Computed values

Calculations on LiRhF6 (R-3) with r2SCAN yield an E(VB) − E(VB−1) in the spin channel of the valence-band maximum of 0.48 eV.